Computed values

1. Ho2NiAl8 (P4/mmm), face: (0 0 1), rich: Al: r²SCAN surface energy of the lowest termination of (001) at the Al-rich limit 1.16 J/m², work function of the lowest termination of (001) at the Al-rich limit 3.08 eV
2. (10-11)-oriented Ag24S8ClF7 surface (R3): r²SCAN surface energy 0.27 J/m2
3. Cs2FeO4 (Pnma): r²SCAN (remark: the magnetic order is undecided) largest atomic moment 1.28 μB, magnetisation 0.00 T, lead of parallel spins over the best other order -1 meV per magnetic atom
4. LiScS2 (R-3m): r²SCAN+rVV10, without spin-orbit coupling, averaged at 300 K, over all directions mean hole mass 0.78 mₑ
5. pseudobrookite Ga2TiO5: r²SCAN density 4.99 g/cm³, energy above competing phases 42 meV/atom, cohesive energy 5.55 eV/atom
6. Mg4Cd2N (I41/amd): r²SCAN shear modulus 38.2 GPa, Young's modulus 95.6 GPa
7. Ca5B3N6 (Im-3m): r²SCAN density 2.66 g/cm³, energy above competing phases 41 meV/atom, cohesive energy 5.39 eV/atom, states at Fermi level 0.38 per eV per atom
8. Sr2OCl2 (Ibam), V on Sr's site: the study of a defect in HSE06 (with r²SCAN+rVV10's lattice and size correction) defect's donor level by HSE06, below the conduction-band bottom 1.75 eV, defect's acceptor level by HSE06, above the valence-band top 4.94 eV, defect's deepest level by HSE06, from the nearer band edge 1.75 eV
9. Mg3In (R-3m): r²SCAN formation energy -0.11 eV/atom
10. Gd3SnO (Pm-3m): r²SCAN+rVV10 formation energy -1.64 eV/atom
11. KAg2Te2 (I4/mmm): r²SCAN+rVV10 formation energy -0.46 eV/atom
12. ZnNiO2 (R-3m), transition: Néel: r²SCAN+U fit to orders Curie-Weiss temperature by the fit to orders 0.0 K
13. NaB6 (Pm-3m): PBEsol volume 10.2 Å³/atom
14. Rb2PbO2 (P-1): HSE06 calculated least direct gap 2.71 eV
15. Cd2Pb2Sb3 (C2/m): r²SCAN+rVV10 elongation of the equilibrium shape 1.13, flatness of the equilibrium shape 1.05, share of the equilibrium shape on its main form of face 37 %, mean surface energy of the equilibrium shape 0.478 J/m², formation energy of a 5 nm particle 0.064 eV per atom, sphericity of the equilibrium shape 0.92
16. Li2BeSiO4 (Pc), neutral O vacancy defect, O-rich conditions: r²SCAN formation energy 6.67 eV